Calculated properties

Within CHGNet 0.3.0 (machine-learned potential), EuGe₂Pd₂ in P4/nmm is found to have a volume of 19.8 Å³/atom.
rock-salt BaSe in Fm3̄m was studied in PBE, where its G_VRH equals 21.46 GPa, its Young's modulus E in the Hill approximation equals 53.63 GPa, its elastic stiffness c11 equals 80.49 GPa, its elastic stiffness c12 equals 13.29 GPa and its elastic stiffness c44 equals 15.77 GPa.
Within optB88-vdW, S₅TaV in Pmm2 (sheared by +1.5% between the [100] and [010] axes) is found to have a density of electronic states g(E) within roughly 0.2 eV on either side of the Fermi level of 0.282 states/eV per atom, an E_strain of 0.372 meV per atom and a shearing stress of 0.324 GPa.
Within PBEsol, O₈TiV₂W in Pm is found to have a density of electronic states g(E) within roughly 0.4 eV on either side of the Fermi level of 0.403 states/eV per atom, a spin polarisation in the vicinity of the Fermi level of 65.65 % and a maximum spin magnetic moment on a single atom of 1.197 μ_B.
O₂Ti-II was studied in MACE-MPA-0 (machine-learned potential), where its min. optical phonon freq. at Γ (imag. as negative) equals 110.6 cm⁻¹.
GeO₃Zr in Pm3̄m was studied in PBEsol, where its calculated minimum direct energy gap equals 1.811 eV.
HgNiO₂ in R3̄m was studied in LDA, where its density of electronic states g(E) within roughly 0.2 eV on either side of the Fermi level equals 0.465 states/eV per atom and its ⟨vF⟩ equals 3.133 10⁵ m/s.
ordered Mg₀.₅Cd₀.₅SnSe₂ in Cmmm (uniaxial strain ε = -1.6% along [001]) was studied in PBE, where its density of electronic states g(E) within roughly 0.2 eV on either side of the Fermi level equals 0.152 states/eV per atom, its E_strain equals 1.234 meV per atom and its σ (uniaxial, tension positive) equals -0.954 GPa.
Within PBE, Ba₂O₆SbYb in Fm3̄m is found to have a νH of 0.237, a polycrystalline longitudinal sound velocity of 5.832 km/s, a transverse elastic wave velocity in the polycrystal of 3.425 km/s and a Debye temperature from elastic wave velocities of 457.7 K.
hcp Cs was studied in PBE, where its density ρ equals 1.872 g cm⁻³, its nearest-neighbor distance averaged over all atoms equals 5.468 Å, its unit-cell parameter a equals 5.540 Å, its lattice parameter c equals 8.870 Å and its average Cs-site bond length (12 nearest neighbors) equals 5.504 Å. In the lab, Cs (Im-3m) shows a density of 1.9 g/cm³ (at STP).
Within PBE, TaTiC2 in R-3m (-1.2% uniaxial strain along [1-100]) is found to have a volume of 10.7 Å³/atom.
In₄O₈Si in C2/m (P = 4.5 GPa) was studied in WC, where its calculated bandgap equals 1.24 eV.
Within SevenNet-l3i5 (machine-learned potential), ZrTi3O8 in Cmmm (+1.5% shear strain between [100] and [010]) is found to have an E_strain of 0.313 meV per atom and a shearing stress of 0.593 GPa.
IrO₈Ru₃ in Cmmm (+1% equibiaxial strain in (010)) was studied in LAK, where its volume equals 11.1 Å³/atom.
PtReS₄ in P2/m (P = 2 GPa) was studied in r2SCAN+rVV10, where its density of electronic states g(E) within roughly 0.2 eV on either side of the Fermi level equals 0.501 states/eV per atom.
CaO₄RuSr in I4mm was studied in PBE, where its density of electronic states g(E) within roughly 0.2 eV on either side of the Fermi level equals 0.461 states/eV per atom.
Within MACE-MPA-0 (machine-learned potential), MoPb₂ in P6₄22 (uniaxial strain ε = -2.25% along [11̄00]) is found to have a volume of 22.3 Å³/atom.
Within SevenNet-l3i5 (machine-learned potential), orthorhombic FeS₂ is found to have a formation energy from the elements of -0.54 eV atom⁻¹. Experimentally, it has a formation enthalpy of -169.4 kJ/mol (marcasite, 298 K).
Within PBEsol, AlIn₂N₆Sc₃ in C2/m (-2.4% equibiaxial strain in (001)) is found to have an electron effective mass of 0.48 m₀.
Within MACE-MPA-0 (machine-learned potential), In₄Ni₃Pt in R3 is found to have a min. optical phonon freq. at Γ (imag. as negative) of 52.46 cm⁻¹.
Sn2HfZrO6 in R3m was studied in SevenNet-0 (machine-learned potential), where its formation energy from the elements equals -2.52 eV atom⁻¹.
CoRu3Si4 in Pm was studied in PBE, where its density ρ equals 7.447 g cm⁻³, its nearest-neighbor distance averaged over all atoms equals 2.398 Å, its unit-cell parameter a equals 5.686 Å, its unit cell dimension b equals 2.959 Å, its lattice parameter c equals 6.288 Å and its β (conventional cell) equals 90.04 °.
Within PW91, alpha-AlH₃ (-0.8% equibiaxial strain in (0001)) is found to have an electron effective mass of 0.31 m₀.
Eu₂Ga₅Ru₃ in Ibam was studied in PBE+U, where its net spin moment equals 1.42 μ_B/atom.